Simulation summary

Calculations on a near-interface interstitial H atom in the Al2O3-on-Al0.25Ga0.75N(0001) stack (1.2 Å into the amorphous Al2O3 from interface 1, the Ga face, (0001), of Al0.25Ga0.75N against Al2O3, bonded to 1 O at charge +1, bonded to 1 Al at charge -1) with TASK (remark: one site in one model; shallow levels aren't counted; its depth differs with its charge) yield a lowest-energy charge state with the Fermi level at the Al0.25Ga0.75N valence band edge of 1 e and a lowest-energy charge state with the Fermi level at the Al0.25Ga0.75N CBM of -1 e. Calculations on an N vacancy near the Si3N4/polar-Al0.25Ga0.75N interfaces (1.2 Å into the amorphous Si3N4 from interface 1, the metal face, (0001), of Al0.25Ga0.75N against Si3N4, at a site bonded to 1 Ga + 2 Si) with TASK (remark: one site in one model; shallow levels aren't counted) yield a lowest-energy charge state with the Fermi level at the Al0.25Ga0.75N valence band edge of 3 e and a lowest-energy charge state with the Fermi level at the Al0.25Ga0.75N CBM of -1 e.